DFT results

| Compound | Symmetry | System | Theory | Lowest zone-center optical phonon frequency (negative if imaginary) [cm^-1] |
|---|---|---|---|---|
| CoMn3Y2Si4 | P-4m2 | - | GGA-PBEsol | 124.6 |
| CuZr3As | Cmcm | - | PET-MAD-S 1.6 (machine-learned potential) | 32.50 |
| ZrBaN2 | R-3m | - | HISS | 18.91 |
| Fe2CoPd | I4/mmm | - | PET-OMat-S (machine-learned potential) | 118.1 |
| CuAuBr6 | R-3 | - | SevenNet-l3i5 (machine-learned potential) | -60.75 |
| PbTlIBr2 | Cmc2_1 | - | PET-OMat-S (machine-learned potential) | 18.60 |
| Au4MgSb2 | P4_2/mnm | - | MACE-MPA-0 (machine-learned potential) | -77.09 |
| K2CaI4 | C2/m | - | r²SCAN | 35.52 |
| InRh6Ir | P4/mmm | - | GGA-PBEsol | 105.3 |
| K2SI3Br3 | Fmm2 | - | GGA-PBEsol | -30.77 |
| Ga2Au5Ca | Immm | - | GGA-PBEsol | 25.58 |
| HfCrPt6 | P4/mmm | - | MACE-MPA-0 (machine-learned potential) | 82.60 |
| CS2 | P4_2/mnm | +0.75% (001) biaxial strain | r2SCAN+D3(BJ) | 53.89 |
| CoRhIrV | Pmmm | - | GGA-PBEsol | 134.5 |
| galena (PbS) | - | biaxially strained by +1% in the (110) plane, cell otherwise fixed | r²SCAN | -28.94 |
| TaLiF6 | P4_2/mcm | - | HSE | -158.9 |
| AgAu2Sb | P4/mmm | - | GGA-PBEsol | 53.32 |
| α-MnSO4 | - | -2.4% (001) biaxial strain | PET-OMat-S (machine-learned potential) | 48.95 |
| TlAlAg2S4 | I-4 | - | PET-OMat-S (machine-learned potential) | 32.82 |
| Hf6C3N | C2 | - | PET-OMAD-S (machine-learned potential) | 99.62 |
| AgPd2Mg | Fm-3m | - | HSE | 125.4 |
| MoTa3C4 | I4/mmm | - | PET-OMAD-S (machine-learned potential) | -112.6 |
| VNi8 | I4/mmm | - | PET-OMat-S (machine-learned potential) | 175.3 |
| RuIr4Ni5 | P3m1 | - | PET-OMat-S (machine-learned potential) | 34.21 |